First-principles data

Calculations on (La, Sc) co-substituted perovskite SrTiO₃ (4 La on Sr sites and 4 Sc on Ti sites per 8 formula units) (one quasi-random cell, stress-free, space group P1, pseudocubic axes a ≤ b ≤ c) with r²SCAN+rVV10 (remark: not checked against measurements) yield a lattice constant a of 3.969 Å, a cell parameter along the b axis of 3.970 Å, a cell length c of 3.984 Å, a formula unit volume V_fu of 62.78 Å^3, an average bond angle at the anions bridging octahedra of 158.0 degrees and a max(abs(α − 90°), abs(β − 90°), abs(γ − 90°)) of 0.2 degrees.

With PBEsol, we obtain for rutile-type TiO₂ with 2 substitutional Y on the Ti sublattice and 1 vacancy on the O sublattice per 8-formula-unit cell (lowest arrangement found, (110) film at -2% biaxial strain, space group Cm, the ideal rutile cell's axes a ≤ b) (remark: not checked against measurements; for one orientation of the dopants; its symmetry isn't settled) a lattice constant a of 4.783 Å, a cell parameter along the b axis of 4.801 Å, a cell length c of 3.064 Å, a formula unit volume V_fu of 34.74 Å^3 and a max(abs(α − 90°), abs(β − 90°), abs(γ − 90°)) of 9.1 degrees.

Calculations on B1-phase GaN with Lu occupying 41.7% of cation sites (stress-free, one quasi-random Ga28Lu20N48 cell) with LDA (remark: not checked against measurements) yield an a of 4.455 Å.

Calculations on a perovskite BaTiO₃ supercell of 8 formula units with 1 Ti vacancy and 2 O vacancies (lowest arrangement found, stress-free, space group Cm, pseudocubic axes a ≤ b ≤ c) with PBEsol (remark: not checked against measurements) yield a lattice constant a of 3.969 Å, a cell parameter along the b axis of 3.969 Å, a cell length c of 4.047 Å, a formula unit volume V_fu of 63.75 Å^3, an average bond angle at the anions bridging octahedra of 172.0 degrees and a max(abs(α − 90°), abs(β − 90°), abs(γ − 90°)) of 0.3 degrees.

With LDA, we obtain for polar orthorhombic (Pca21) HfO2 with Ba on 3.12% of the cation sites and compensating vacancies on 1.56% of the O sites ((111) film at -1% biaxial strain, one quasi-random Hf31BaO63 cell) (remark: not checked against measurements) an a of 5.180 Å, a unit-cell edge b of 4.961 Å and a c-axis length of 5.001 Å.

Calculations on layered hexagonal phase of AlN with a chromium cation fraction of 33.3%, constrained to stay flat (stress-free, one quasi-random Al32Cr16N48 cell) with PBEsol (remark: not checked against measurements; an electronic state is unsure) yield an a of 3.348 Å and a c-axis length of 4.109 Å.

Calculations on zinc-blende-type GaN alloyed with Mg and Ta at cation fractions of 33.3% and 16.7%, respectively (stress-free, one quasi-random Ga24Mg16Ta8N48 cell) with r²SCAN+rVV10 (remark: not checked against measurements) yield an a of 4.618 Å.

With r²SCAN+rVV10, we obtain for a (101) superlattice of rutile TiO2 and ZrO2 (2 and 1 cation planes in turn, stress-free, space group P21/c, the ideal rutile cell's axes) (remark: not checked against measurements; the rutile cell can't hold a distortion that may lower it) a lattice constant a of 4.660 Å, a cell parameter along the b axis of 4.682 Å, a cell length c of 3.062 Å, a formula unit volume V_fu of 33.40 Å^3 and a max(abs(α − 90°), abs(β − 90°), abs(γ − 90°)) of 0.3 degrees.

With PBEsol, we obtain for bcc W a lattice constant a of 3.1544 Å. In experiments on it, a = 3.16 Å (bcc, pyrolytic deposit).

Calculations on yttrium-doped HfO₂ in the polar Pca2_1 phase, Y on 12.5% of cation sites with compensating V_O on 3.12% of O sites ((111) film at 0% biaxial strain, one quasi-random Hf28Y4O62 cell) with PBEsol (remark: not checked against measurements) yield an a of 5.231 Å, a unit-cell edge b of 5.064 Å and a c-axis length of 5.111 Å.

With PBEsol, we obtain for NaCl-type ScS a lattice constant a of 5.147 Å. When ScS (Fm-3m) is measured, a = 5.165 Å (NaCl type).

Calculations on rock-salt Al₀.₆₇Sc₀.₃₃N co-doped with 4.17 at.% Zn and 4.17 at.% Ti (cation basis) (stress-free, one quasi-random Al28Sc16Ti2Zn2N48 cell) with LDA (remark: not checked against measurements) yield an a of 4.193 Å.

Calculations on (La, Al) co-substituted perovskite SrTiO₃ (1 La on Sr sites and 1 Al on Ti sites per 4 formula units) (lowest arrangement found, (111) film at 0% biaxial strain, space group P1, pseudocubic axes a ≤ b ≤ c) with LDA (remark: not checked against measurements; for one orientation of the dopants) yield a lattice constant a of 3.814 Å, a cell parameter along the b axis of 3.817 Å, a cell length c of 3.848 Å, a formula unit volume V_fu of 56.00 Å^3, an average bond angle at the anions bridging octahedra of 170.1 degrees and a max(abs(α − 90°), abs(β − 90°), abs(γ − 90°)) of 0.3 degrees.

With r²SCAN+rVV10, we obtain for AlN:Zr with compensating cation vacancies, layered hexagonal with the layers fixed flat, cation-site fractions 12.5% Zr and 4.17% vacant (stress-free, one quasi-random Al40Zr6N48 cell) (remark: not checked against measurements) an a of 3.349 Å and a c-axis length of 4.252 Å.

With PBEsol, we obtain for zinc-blende-type GaN alloyed with Zn and Ta at cation fractions of 8.33% and 4.17%, respectively (stress-free, one quasi-random Ga42Zn4Ta2N48 cell) (remark: not checked against measurements) an a of 4.521 Å.

Calculations on wurtzite ZnO with 25% Cd on the cation sublattice (stress-free, one quasi-random Zn36Cd12O48 cell) with r²SCAN (remark: not checked against measurements) yield an a of 3.330 Å and a c-axis length of 5.321 Å.

Calculations on layered hexagonal (held flat) GaN with Sc on 25% of the cation sites (clamped to the wurtzite phase's (0001) plane at -1% biaxial strain, one quasi-random Ga36Sc12N48 cell) with r²SCAN+rVV10 (remark: not checked against measurements) yield an a of 3.234 Å and a c-axis length of 4.993 Å.

Calculations on wurtzite GaN with Be on 25% of the cation sites and Si on 25% of the cation sites (stress-free, one quasi-random Ga24Be12Si12N48 cell) with HSE06 (remark: not checked against measurements) yield an a of 3.038 Å and a c-axis length of 4.931 Å.

Calculations on polar orthorhombic (Pca21) HfO2 with Ti on 6.25% of the cation sites ((001) film at 0% biaxial strain, one quasi-random Hf30Ti2O64 cell) with r²SCAN+rVV10 (remark: not checked against measurements) yield an a of 5.222 Å, a unit-cell edge b of 4.999 Å and a c-axis length of 5.030 Å.

With PBEsol, we obtain for sphalerite-type Al₀.₆₇Sc₀.₃₃N with Ge occupying 18.8% of the cation sublattice and compensating vacancies occupying 6.25% of it (stress-free, one quasi-random Al20Sc16Ge9N48 cell) (remark: not checked against measurements) an a of 4.552 Å.

Calculations on rutile TiO2 with 1 Nd for Ti and 1 interstitial H in 8 formula units (lowest arrangement found, stress-free, space group P1, the ideal rutile cell's axes a ≤ b) with PBEsol (remark: not checked against measurements; the rutile cell is partly reconstructed) yield a lattice constant a of 4.771 Å, a cell parameter along the b axis of 4.890 Å, a cell length c of 3.028 Å, a formula unit volume V_fu of 35.06 Å^3 and a max(abs(α − 90°), abs(β − 90°), abs(γ − 90°)) of 6.9 degrees.

Calculations on layered hexagonal phase of AlN with a lanthanum cation fraction of 8.33%, constrained to stay flat (clamped to the wurtzite phase's (0001) plane at -3% biaxial strain, one quasi-random Al44La4N48 cell) with LDA (remark: not checked against measurements) yield an a of 3.067 Å and a c-axis length of 5.357 Å.

With r²SCAN, we obtain for rock salt GaN with Zn on 4.17% of the cation sites and O on 4.17% of the anion sites (stress-free, one quasi-random Ga46Zn2N46O2 cell) (remark: not checked against measurements) an a of 4.223 Å.

Calculations on the disordered A1 (fcc) phase of Cu₀.₇₅Ni₀.₂₅ with r²SCAN (remark: this method probably overstates the magnetism) yield an a of 3.544 Å, a ⟨r_Cu-Cu⟩, mean bond length of 2.512 Å, an average Cu-Ni bond length of 2.501 Å and a ⟨r_Ni-Ni⟩, mean bond length of 2.480 Å.